DFT results

hydroxylated α-Al2O3(0001) (15.3 bridging OH/nm²), C atom (bonded to 3 H and C; one of 3 alike) of intact adsorbed AlEt3, θ = 0.73 nm⁻² by PBEsol ΔSCF on r²SCAN+rVV10 geometries (remark: not checked against measurements) => C 1s core-level shift with respect to C bound to 3 H and one C in gas-phase triethylaluminum -1.74 eV
pristine Cu(111), C atom (bonded to 3 H and C) of intact adsorbed MeCHO, θ = 1.14 nm⁻² by RPBE ΔSCF on r²SCAN+rVV10 geometries (remark: not checked against measurements; the hole is probably overscreened in this small cell; a charge-transfer final state, so the main line may lie higher) => core-level C 1s binding-energy shift (relative to C bonded to 3 H and C in gaseous MeCHO, after adding the adsorbate-free surface's work function) -0.78 eV